Computed values

crystal, space group, system, measured, functional, remark, result
ordered MgS0.5Se0.5, No. 123, "+1.5% uniaxial deformation along [110], cell otherwise fixed", -, WC, -, electron band mass 0.31 m₀
MnP-type iridium monosilicide, -, [100]–[010] shear strain: +4.5%, -, MACE-MPA-0 (machine-learned potential), -, wavenumber of the lowest-lying optical phonon at the Brillouin zone centre (negative if imaginary) 60.15 cm^-1
L12 trinickel aluminide, -, under 8 GPa, "Ni3Al (Pm-3m) at ambient pressure: a = 3.56 Å, density 7.5 g/cm³", GGA-PBEsol, -, cell length a 3.477 Å; density 8.025 g/cm³; average nearest-neighbor distance ⟨d_NN⟩ 2.458 Å; distance from nickel to the closest atom in its first coordination shell 2.458 Å; d_max from Ni to its first coordination shell 2.458 Å; (V − V_0)/V_0 -3.572 %
NaAgCl2, R3m, -, -, revPBE, doubtful: it includes the strain energy of another functional's geometry, formation energy per atom -1.1 eV atom⁻¹